We ran transition-state theory on r2SCAN+rVV10 on the etch step (*Si)2(*SiH)SiH + H2O(g) + NH3(g) → (*Si)2(*SiH)Si(OH) + H2(g) + NH3(g) (H2O replacing H, with NH3 as the proton's relay) on silicon (100)-(2×1) with a single hydrogen on each dimer atom (surface unit cell of 1.18 nm²) (remark: this method missed its lab check on barriers; the saddle may be that of another motion) and found that its base-10 logarithm of the forward rate constant in s⁻¹ at 25 °C, with the adsorbed state as the initial state is -0.4, its base-10 logarithm of the forward rate constant in s⁻¹ at 250 °C, with the adsorbed state as the initial state is 4.2 and its base-10 logarithm of the forward rate constant in s⁻¹ at 600 °C, with the adsorbed state as the initial state is 6.6.